Formula	Space group	System	Theory	Remark	Result
gallium indium nitride (GaIn5N6)	P3m1, no. 156	neutral In self-interstitial, 36-atom simulation cell	revPBE+D3(BJ)	-	calculated energy separation between the highest filled and lowest empty states 0.000 eV
In2GaAsSb2	Imm2	(010) surface, 6.6 Å film	r2SCAN	-	EA 4.60 eV
rock-salt calcium monotelluride	Fm-3m, no. 225	neutral Te-site vacancy, tellurium-rich, 32 atoms/cell	PBE	-	E_form 4.02 eV
AuGa intermetallic	-	thin (001)-oriented layer, approx. thickness 9 Å, La instead of the outermost Ga	LDA	doubtful	N(E) within ~0.2 eV of EF 0.525 states/eV per atom
Cs2FI	P4/mbm, no. 127	-	r2SCAN	-	cell length a 8.837 Å; lattice parameter c 4.236 Å
ZrTiO4	Pmn21	(100) surface, 5.9 Å film	PBE+U	-	EA 3.15 eV
bismuth arsenide (BiAs)	R3m, no. 160	(11-20) face, 16.7 Å thick film	PBE	doubtful: the k-points may have missed a band edge, or a crossing of bands	ionization energy 4.58 eV
MnBi2Se2Te2	R-3m, no. 166	neutral Mn antisite on the Te site, 28-atom simulation cell	PBE+D3(BJ)	-	mean radial shift ⟨Δr⟩ of the defect's first neighbours (negative if inward) -0.354 Å; largest displacement of a host atom 0.358 Å
LaCu2Si2	I4/mmm	(100) surface, 6.2 Å film	PET-MAD-S 1.6 (machine-learned potential)	-	surface energy per unit area 1.44 J/m²
Tl4V2O7	P-3m1	(10-10) surface, 10.5 Å film	r2SCAN	-	EA 2.99 eV
HfTiGe2Si2(100) surface	C2, no. 5	4.4 Å thick film	PBE	-	work function 4.25 eV
SnPtS2Se2	Pm, no. 6	-	PBE+D3(BJ)	-	formation energy -0.45 eV per atom
Suzuki phase Na6MnCl8	-	-	HSE06	-	maximum spin magnetic moment on a single atom 4.487 Bohr magnetons
WSTe	R3m, no. 160	atomically thin sheet, 2L	PBE+D3(BJ)	-	energy of cleavage 0.79 J/m²
barium ferroniobate (Ba2FeNbO6)	P4/mmm, no. 123	neutral Ar interstitial defect, 30-atom simulation cell	PBEsol	not the ground state	N(E) within ~0.4 eV of EF 0.213 states/eV per atom; spin polarisation near the Fermi level -46.15 %; net spin magnetisation per cell 11.64 Bohr magnetons; maximum spin magnetic moment on a single atom 3.269 Bohr magnetons
Pt5Cu3Al2 intermetallic	C2/m, no. 12	-	SevenNet-l3i5 (machine-learned potential)	-	formation energy -0.48 eV per atom